We ran RPBE on Hf on Ru's site in RuAl (Pm-3m) (remark: not checked against measurements; may not be converged with the cell's size) and found that its formation energy relative to that of Hf's most stable site (extreme Ru-rich limit, where a native defect costs no energy) is 2.53 eV, its formation energy relative to that of Hf's most stable site (extreme Al-rich limit, where a native defect costs no energy) is 0.45 eV and its formation energy relative to that of Hf's most stable site (chemical potentials midway between their two extremes) is 1.49 eV.
We ran GGA-PBEsol on Hf on Ti's site in TiSi2 (Fddd) (with a the shortest axis and c the longest) (remark: not checked against measurements) and found that its formation energy relative to that of Hf's most stable site (extreme Ti-rich limit, where a native defect costs no energy) is 0.00 eV, its formation energy relative to that of Hf's most stable site (extreme Si-rich limit, where a native defect costs no energy) is 0.00 eV and its formation energy relative to that of Hf's most stable site (chemical potentials midway between their two extremes) is 0.00 eV.
We ran r²SCAN on the Hf_Si defect in cubic cobalt silicide CoSi2 (Fm-3m) (remark: not checked against measurements) and found that its formation energy relative to that of Hf's most stable site (extreme Co-rich limit, where a native defect costs no energy) is 0.00 eV, its formation energy relative to that of Hf's most stable site (extreme Si-rich limit, where a native defect costs no energy) is 0.47 eV and its formation energy relative to that of Hf's most stable site (chemical potentials midway between their two extremes) is 0.24 eV.